* amorphous InGaZnO4 of low density (4.75 g/cm³), O atom (bonded to 2 In and 1 Ga; 2.66 Å from the defect) at interstitial H (charge -1; as a hydroxyl; nearest metals Ga at 2.4 Å, In at 2.5 Å, Zn at 2.7 Å, In at 2.9 Å and In at 3.0 Å): r2SCAN (remark: not checked against measurements; a learned potential made the glass; metals trap two of the electrons, and in HSE06 such forms are almost never as stable as charge +1; without the cell's charged background, about 0.2 eV higher per unit of positive charge; with the core hole its sign may differ) initial-state O 1s binding-energy shift (relative to its element's mean in the defect-free film) -0.22 eV, initial-state O 1s binding-energy shift (relative to the same atom without the defect) 0.22 eV